First-principles data

Q: What does r2SCAN+rVV10 give for rock salt AlN with Gd on 4.17% of the cation sites (stress-free, one quasi-random Al46Gd2N48 cell)?
A: The volume per cation site is 17.14 Å³.

Q: What does r2SCAN+rVV10 give for polar orthorhombic HfO2 (space group 29) with cation-site Al at 6.25% and compensating O vacancies on 1.56% of the O sublattice (film orientation (001), biaxial strain 0%, one Hf30Al2O63 SQS, switching path: uniform, via Pbcm, oxygen through the cation planes)?
A: The volume per cation site (at the transition state) is 32.17 Å³ and the theoretical band gap (at the transition state) is 4.00 eV.

Q: What does r2SCAN+rVV10 give for polar orthorhombic (Pca21) ZrO2 with Ce on 6.25% of the cation sites (clamped to the polar phase's (111) plane at -2% biaxial strain, in its own lowest orientation, one quasi-random Zr30Ce2O64 cell)?
A: The volume per cation site is 33.65 Å³ and the mean in-plane stress (positive if tensile) is -7.7 GPa.

Task: estimate the r2SCAN+rVV10 result for antipolar orthorhombic (Pbca) HfO2 co-doped with 3.12 cat.% Lu and 3.12 cat.% Ta (relaxed lattice parameters and positions (zero stress), one Hf30LuTaO64 SQS, no configurational averaging).
Answer: volume per cation site 32.91 Å³

Task: estimate the r2SCAN+rVV10 result for polar orthorhombic Hf0.5Zr0.5O2 (space group 29) with a cation-site Te fraction of 3.12% (relaxed lattice parameters and positions (zero stress), one Zr16Hf15TeO64 SQS, no configurational averaging).
Answer: volume per cation site 33.67 Å³ and mean polar displacement of the anions from their fluorite sites 0.284 Å

Task: estimate the r2SCAN+rVV10 result for Pca21-phase ZrO2 doped with 6.25% Y and 6.25% Ga (cation-site basis) and containing 3.12% compensating O vacancies (O-site basis) (no applied stress, one quasirandom Zr28Y2Ga2O62 supercell, lowest-energy route found for polarity inversion of 32 f.u., path unconstrained).
Answer: volume per cation site (at the transition state) 33.90 Å³ and theoretical band gap (at the transition state) 3.74 eV

Task: estimate the r2SCAN+rVV10 result for nonpolar layered hexagonal AlN in which the layers are held flat and boron substitutes for 16.7% of the cations by filling neighboring basal layers in sequence (Al40B8N48 supercell, cell shape and volume relaxed to zero stress).
Answer: volume per cation site 19.48 Å³ and c/a ratio 1.394

Task: estimate the r2SCAN+rVV10 result for polar orthorhombic (Pca21) ZrO2 (-1% biaxial strain in the (101) plane of the film).
Answer: volume per cation site 33.51 Å³, mean polar displacement of the anions from their fluorite sites 0.298 Å and mean in-plane stress (positive if tensile) -3.9 GPa

Task: estimate the r2SCAN+rVV10 result for Al0.67Sc0.33N (wurtzite), Y content 16.7% of cation sites ((0001) film, εxx = εyy = 0%, single SQS cell (Al24Sc16Y8N48)).
Answer: volume per cation site 25.12 Å³, c/a ratio 1.471, mean internal parameter u 0.4088 and mean in-plane stress (positive if tensile) 0.0 GPa

Q: What does r2SCAN+rVV10 give for ZnO:Ca (8.33 cat%), layered hexagonal structure with the layers fixed flat (relaxed lattice parameters and positions (zero stress), one Zn44Ca4O48 SQS, no configurational averaging)?
A: The volume per cation site is 23.12 Å³ and the c/a ratio is 1.295.

Task: estimate the r2SCAN+rVV10 result for cation–anion codoped Pca2₁ ZrO2 (La on 3.12% of cation sites, F on 1.56% of anion sites) (cell relaxed to zero stress, single Zr31LaO63F SQS, all units switched together through Pbcm, oxygen penetrating the cation planes).
Answer: volume per cation site (at the transition state) 33.48 Å³ and theoretical band gap (at the transition state) 4.43 eV

Q: What does r2SCAN+rVV10 give for polar orthorhombic (Pca21) HfO2 with Zr on 50% of the cation sites, with the dopants filling adjacent cation planes in turn, normal to the polar phase's c axis (stress-free, Hf16Zr16O64 cell, uniform polarization reversal through the tetragonal structure)?
A: The volume per cation site (at the transition state) is 33.52 Å³ and the theoretical band gap (at the transition state) is 4.84 eV.

Task: estimate the r2SCAN+rVV10 result for wurtzite BeO with Mg on 41.7% of the cation sites (stress-free, one quasi-random Be28Mg20O48 cell).
Answer: volume per cation site 17.46 Å³, c/a ratio 1.544 and mean internal parameter u 0.3883

Q: What does r2SCAN+rVV10 give for polar orthorhombic HfO2 (space group 29) with cation-site Co at 9.38% and compensating O vacancies on 4.69% of the O sublattice (no applied stress, one quasirandom Hf29Co3O61 supercell, lowest-energy route found for polarity inversion of 32 f.u., path unconstrained)?
A: The volume per cation site (at the transition state) is 32.87 Å³ and the theoretical band gap (at the transition state) is 1.12 eV.

Task: estimate the r2SCAN+rVV10 result for strontium-doped tetragonal ZrO2 (space group P42/nmc) with Sr on 3.12% of its cation sites and compensating vacancies on 1.56% of its O sites (Zr31SrO63 SQS supercell, one configuration, matched to the polar phase's (111) plane at +2% biaxial strain, own lowest-energy orientation) (remark: the tetragonal cell is distorted, and is tetragonal only on average).
Answer: volume per cation site 34.41 Å³ and mean in-plane stress (positive if tensile) 3.3 GPa

Task: estimate the r2SCAN+rVV10 result for t-phase HfO2 (space group P42/nmc) with 6.25 cation% Si (Hf30Si2O64 SQS supercell, one configuration, matched to the polar phase's (001) plane at 0% biaxial strain, own lowest-energy orientation) (remark: the tetragonal cell is distorted, and is tetragonal only on average).
Answer: volume per cation site 33.02 Å³ and mean in-plane stress (positive if tensile) -0.6 GPa

Task: estimate the r2SCAN+rVV10 result for cation-codoped polar orthorhombic HfO2 containing In (6.25% of cation sites) and Ta (6.25% of cation sites) (relaxed lattice parameters and positions (zero stress), one Hf28In2Ta2O64 SQS, no configurational averaging).
Answer: volume per cation site 33.08 Å³ and mean polar displacement of the anions from their fluorite sites 0.285 Å

Task: estimate the r2SCAN+rVV10 result for Pca21-phase Hf0.5Zr0.5O2 doped with 6.25% La and 6.25% Al (cation-site basis) and containing 3.12% compensating O vacancies (O-site basis) (relaxed lattice parameters and positions (zero stress), one Hf14Zr14La2Al2O62 SQS, no configurational averaging) (remark: the polar phase is strongly distorted).
Answer: volume per cation site 33.94 Å³ and mean polar displacement of the anions from their fluorite sites 0.178 Å

Q: What does r2SCAN+rVV10 give for magnesium- and silicon-codoped wurtzite AlN, with 12.5% and 12.5% of cation sites occupied, respectively (cell relaxed to zero stress, single Al36Mg6Si6N48 SQS, all units switched together via the layered hexagonal phase)?
A: The volume per cation site (at the transition state) is 19.70 Å³, the c/a ratio (at the transition state) is 1.292 and the theoretical band gap (at the transition state) is 3.53 eV.

Q: What does r2SCAN+rVV10 give for GaN (wurtzite), B content 16.7% of cation sites ((0001) layer, +1% biaxial strain, one quasi-random Ga40B8N48 structure, lowest polarization-inversion path found with no constraint on the path, 48 formula units)?
A: The volume per cation site (at the transition state) is 21.16 Å³, the c/a ratio (at the transition state) is 1.639 and the theoretical band gap (at the transition state) is 2.63 eV.

Task: estimate the r2SCAN+rVV10 result for wurtzite Al0.67Sc0.33N with Ga on 8.33% of the cation sites ((0001) film at 0% biaxial strain, one quasi-random Al28Sc16Ga4N48 cell, lowest unconstrained path found for polarization reversal in 48 formula units).
Answer: volume per cation site (at the transition state) 23.37 Å³, c/a ratio (at the transition state) 1.549 and theoretical band gap (at the transition state) 3.41 eV

Task: estimate the r2SCAN+rVV10 result for layered hexagonal (held flat) Zn0.67Mg0.33O with uncompensated vacancies on 2.08% of the O sites (relaxed lattice parameters and positions (zero stress), one Zn32Mg16O47 SQS, no configurational averaging).
Answer: volume per cation site 22.08 Å³ and c/a ratio 1.264

Q: What does r2SCAN+rVV10 give for magnesium- and tantalum-codoped wurtzite AlN, with 16.7% and 8.33% of cation sites occupied, respectively (cell relaxed to zero stress, single Al36Mg8Ta4N48 SQS, all units switched together via the layered hexagonal phase)?
A: The volume per cation site (at the transition state) is 20.84 Å³, the c/a ratio (at the transition state) is 1.304 and the theoretical band gap (at the transition state) is 1.38 eV.

Task: estimate the r2SCAN+rVV10 result for non-polar orthorhombic (Pbcn) HfO2 with Ga on 12.5% of the cation sites and Nb on 12.5% of the cation sites (stress-free, one quasi-random Hf24Ga4Nb4O64 cell).
Answer: volume per cation site 35.27 Å³